First-principles data

harmonic transition-state theory on optB88-vdW//rev-vdW-DF2 gives the dissociation of adsorbed SiH(CH₃)₃ to adsorbed Si(CH₃)₃ and H on Ru(0001) with 2.5 preadsorbed acetylacetonate ligands per nm² (1.59 nm² cell, acac: acetylacetonate) (remark: the same calculation in rev-vdW-DF2 missed its lab check on clean surfaces' barriers; the barrier may be far too high, as the top wasn't joined to the reactant; any barrier to entering the layer is left out; no saddle, as the path falls straight to the products; may be too fast, as any rise to the separated fragments isn't counted) a log10 of the reaction probability per collision from the gas (300 °C, if the layer doesn't block it) of -1.6.

harmonic transition-state theory on optB88-vdW//rev-vdW-DF2 gives the reaction Mo(CH2CHCH2)Cp(CO)2* → Mo(CH2CCH2)Cp(CO)2* + H* on Mo(321) precovered with 10.8 H per nm² (1.67 nm² cell) (remark: the same calculation in rev-vdW-DF2 missed its lab check on clean surfaces' barriers; the barrier may be too low, as DFT didn't follow the whole path; may be too fast, as any rise to the separated fragments isn't counted) a log10 of the reaction probability per collision from the gas (300 °C, if the layer doesn't block it) of 0.0.